DFT results

Formula	Case	Theory	Remark	Result
amorphous mixed oxide of indium, gallium and zinc in the atomic proportions 10:1:1	O atom (bonded to 3 In; 3.08 Å from the defect) at an O vacancy holding two H (charge +2; as one H on metal and a hydroxyl; the missing O was bonded to 3 In and 1 Zn; nearest metals In at 1.9 Å, In at 2.3 Å, Zn at 2.6 Å, In at 2.8 Å and In at 3.4 Å)	LAK on r²SCAN geometries	such values missed their lab check; a learned potential made the glass	electric quadrupole coupling constant C_Q of the O-17 nucleus 4.17 MHz
amorphous mixed oxide of indium, gallium and zinc in the atomic proportions 1:3:2	O atom (bonded to 1 In and 3 Zn; 2.70 Å from the defect) at an O vacancy (charge 0; the missing O was bonded to 1 Ga and 3 Zn; nearest metals Zn at 1.4 Å, Ga at 1.6 Å, Zn at 2.0 Å, Zn at 2.0 Å and Ga at 3.1 Å)	LAK on r²SCAN geometries	such values missed their lab check; a learned potential made the glass; the sign means little, as η is near 1	electric quadrupole coupling constant C_Q of the O-17 nucleus -2.18 MHz
a-InGaZnO₄	O atom (bonded to 3 In and 1 Zn; 2.80 Å from the defect) at an O vacancy holding two H (charge +2; as one H on metal and a hydroxyl; the missing O was bonded to 3 In and 1 Ga; nearest metals In at 2.1 Å, In at 2.2 Å, Ga at 2.3 Å, In at 2.4 Å and Ga at 3.4 Å)	LAK on r²SCAN geometries	such values missed their lab check; a learned potential made the glass; the sign means little, as η is near 1	electric quadrupole coupling constant C_Q of the O-17 nucleus -0.94 MHz
amorphous In2O3	O atom (bonded to 3 In at 2.04 to 2.14 Å), defect-free, quenched sample 2	LAK on r²SCAN geometries	such values missed their lab check; a learned potential made the glass	electric quadrupole coupling constant C_Q of the O-17 nucleus 5.16 MHz
amorphous mixed oxide of indium, gallium and zinc in the atomic proportions 2:1:1	O atom (bonded to 2 Ga and 1 Zn at 1.83 to 1.93 Å), defect-free, quenched sample 6	r²SCAN with semicore states	such values missed their lab check; a learned potential made the glass	electric quadrupole coupling constant C_Q of the O-17 nucleus 6.54 MHz
amorphous In-Zn oxide (In:Zn = 1:1)	O atom (bonded to 1 In and 2 Zn; to 2 In and 2 Zn without the defect; 3.45 Å from the defect) at an O vacancy (charge +2; the missing O was bonded to 4 In; nearest metals In at 2.3 Å, In at 2.3 Å, In at 2.3 Å, In at 2.5 Å and In at 3.3 Å)	r2SCAN	such values missed their lab check; a learned potential made the glass; the structure isn't a minimum in HSE06; includes a lasting rearrangement of the glass	electric quadrupole coupling constant C_Q of the O-17 nucleus 4.00 MHz; EFG tensor asymmetry 0.77
amorphous mixed oxide of indium, gallium and zinc in the atomic proportions 4:2:3	O atom (bonded to 2 In and 2 Zn at 1.94 to 2.17 Å), defect-free, quenched sample 2	HSE06 on r²SCAN geometries	such values missed their lab check; a learned potential made the glass	electric quadrupole coupling constant C_Q of the O-17 nucleus 3.85 MHz
amorphous InGaO_x (In/Ga = 3/1)	O atom (bonded to 2 In and 1 Ga; to 2 In and 2 Ga without the defect; 2.48 Å from the defect) at an O vacancy holding one H (charge -1; as H on metal; the missing O was bonded to 2 In and 1 Ga; nearest metals In at 2.0 Å, In at 2.0 Å, In at 3.4 Å, In at 3.4 Å and In at 3.5 Å)	LAK on r²SCAN geometries	such values missed their lab check; a learned potential made the glass; metals trap two of the electrons, and in HSE06 such forms are almost never as stable as charge +1	electric quadrupole coupling constant C_Q of the O-17 nucleus 4.14 MHz